First-principles data

r2SCAN on HSE06 geometries run on beta-Si3N4 in P63/m, Al on Si's site next to Ti on Si's site, charge 0, spin 1/2, about C1 symmetry, nucleus: Si with 4 N at 1.73 to 1.74 Å, 3.34 Å from the atom with the most spin (remark: the isotropic part lacks core polarization) finished: isotropic ²⁹Si hyperfine coupling a = 5.91 MHz, axial ²⁹Si hyperfine coupling b (A∥ = a + 2b) = -0.48 MHz
DD-PBE0 on HSE06 geometries run on α-quartz silicon dioxide, carbon at the silicon position next to interstitial sodium (C_Si–Na_i), charge 0, spin 1/2, about C1 symmetry, nucleus: Si with 4 O at 1.60 to 1.65 Å, 2.65 Å from the atom with the most spin (remark: the isotropic part lacks core polarization) finished: isotropic ²⁹Si hyperfine coupling a = -16.6 MHz, axial ²⁹Si hyperfine coupling b (A∥ = a + 2b) = -1.94 MHz
r2SCAN on HSE06 geometries run on wurtzite AlN in P63mc, Si on Al's site next to Y on Al's site, charge 0, spin 1/2, about C1 symmetry, nucleus: Si with 4 N at 1.76 to 1.87 Å, part of the defect and with the most spin (remark: the isotropic part lacks core polarization) finished: isotropic ²⁹Si hyperfine coupling a = -101 MHz, axial ²⁹Si hyperfine coupling b (A∥ = a + 2b) = -19.5 MHz
hybrid DFT (HSE06) run on elemental silicon, substitutional silver (AgSi), charge +1, spin 1, about Cs symmetry, nucleus: Si with 3 Si at 2.33 to 2.35 Å and 1 Ag at 2.49 Å, with the most spin (remark: the ground state is unsure; the isotropic part lacks core polarization) finished: isotropic ²⁹Si hyperfine coupling a = -50.7 MHz, axial ²⁹Si hyperfine coupling b (A∥ = a + 2b) = -19.7 MHz
r2SCAN on HSE06 geometries run on zinc-blende SiGe in F-43m, Fe on Si's site, an ordered alloy, charge 0, spin 2, about C3v symmetry, nucleus: Si with 4 Ge at 2.40 to 2.42 Å, 3.92 Å from the atom with the most spin, mean of 3 alike (remark: a mean over unlike nuclei or directions; the isotropic part lacks core polarization) finished: isotropic ²⁹Si hyperfine coupling a = -5.09 MHz, axial ²⁹Si hyperfine coupling b (A∥ = a + 2b) = -0.76 MHz
PBEsol on HSE06 geometries run on 4H-carborundum in P63mc, hexagonal, aluminum at the silicon position next to chlorine at the carbon position (AlSi–ClC), 4H polytype, charge +1, spin 1/2, on the hexagonal site of C and the hexagonal site of Si, about Cs symmetry, nucleus: Si with 4 C at 1.88 to 1.90 Å and 1 Si at 2.62 Å, 2.62 Å from the atom with the most spin, mean of 2 alike (remark: the isotropic part lacks core polarization) finished: isotropic ²⁹Si hyperfine coupling a = -27.7 MHz, axial ²⁹Si hyperfine coupling b (A∥ = a + 2b) = -1.08 MHz
hybrid DFT (HSE06) run on monoclinic zirconium oxide in P21/c, monoclinic, germanium at the zirconium position next to silicon at the zirconium position (GeZr–SiZr), charge +1, spin 1/2, about C1 symmetry, nucleus: Si with 4 O at 1.64 to 1.68 Å, part of the defect, 2.84 Å from the atom with the most spin (remark: the isotropic part lacks core polarization) finished: isotropic ²⁹Si hyperfine coupling a = 18.4 MHz, axial ²⁹Si hyperfine coupling b (A∥ = a + 2b) = 0.67 MHz
DD-PBE0 on HSE06 geometries run on sinoite (disilicon dinitride oxide), boron at the silicon position next to phosphorus at the silicon position (BSi–PSi), charge +1, spin 1/2, about C1 symmetry, nucleus: Si with 1 O at 1.61 Å and 3 N at 1.70 to 1.82 Å, 1.82 Å from the atom with the most spin (remark: not fully relaxed; the isotropic part lacks core polarization) finished: isotropic ²⁹Si hyperfine coupling a = 26.0 MHz, axial ²⁹Si hyperfine coupling b (A∥ = a + 2b) = 0.39 MHz
hybrid DFT (HSE06) run on monoclinic hafnium dioxide in P21/c, monoclinic, scandium at the hafnium position next to silicon at the hafnium position (ScHf–SiHf), charge -2, spin 1/2, about C1 symmetry, nucleus: Si with 3 O at 1.66 to 1.68 Å, part of the defect and with the most spin (remark: the isotropic part lacks core polarization) finished: isotropic ²⁹Si hyperfine coupling a = -1630 MHz, axial ²⁹Si hyperfine coupling b (A∥ = a + 2b) = -61.2 MHz
PBEsol on HSE06 geometries run on zircon-type hafnium orthosilicate, silicon-on-hafnium antisite next to a silicon-on-hafnium antisite (SiHf–SiHf), charge +2, spin 1, about C1 symmetry, nucleus: Si with 4 O at 1.60 to 1.71 Å, part of the defect, 7.06 Å from the atom with the most spin (remark: the isotropic part lacks core polarization) finished: isotropic ²⁹Si hyperfine coupling a = 0.01 MHz, axial ²⁹Si hyperfine coupling b (A∥ = a + 2b) = -0.05 MHz